1. a-SiO$_{2}$ slab with 4.1 surface OH per nm², inhibitor layer of trichloro(propyl)silane (bound by Si(nPr)Cl3 + H* → SiC3H7Cl2* + HCl), 1.45 nm² cell: r2SCAN+rVV10 (remark: this method missed its lab check on layers' densities and losses; one patch of a glass that a learned potential made; the slab has a lower form; this layer may not form) full-layer coverage, until sites run out or further molecules gain over 0.5 eV less than the first 2.8 molecules per nm²
2. bare (110) face of molybdenum, inhibitor layer of thiophene (bound by thiophene → C4H4S*), 1.54 nm² cell: rev-vdW-DF2//r2SCAN+rVV10 (remark: r2SCAN+rVV10 missed its lab check on layers' densities and losses; a denser layer of further products may form) full-layer coverage, until sites run out or further molecules gain over 2.0 eV less than the first 2.6 molecules per nm²
3. bare (111) face of copper, inhibitor layer of pentanenitrile (bound by BuCN → C5H8N* + ½ H2), 1.48 nm² cell: optB88-vdW//r2SCAN+rVV10 (remark: r2SCAN+rVV10 missed its lab check on layers' densities and losses; the full layer is unfavourable at 200 °C and 100 Pa; this layer may not form) full-layer coverage, until sites run out or further molecules gain over 0.5 eV less than the first 6.1 molecules per nm²
4. a-HfO$_{2}$ slab with 6.7 surface OH per nm², inhibitor layer of 1,3-dimethylimidazol-2-ylidene (bound by IMe + H* → C5H9N2*), 1.19 nm² cell: r2SCAN+rVV10 (remark: this method missed its lab check on layers' densities and losses; one more molecule would fit; one patch of a glass that a learned potential made) full-layer coverage, until sites run out or further molecules gain over 0.5 eV less than the first 0.8 molecules per nm²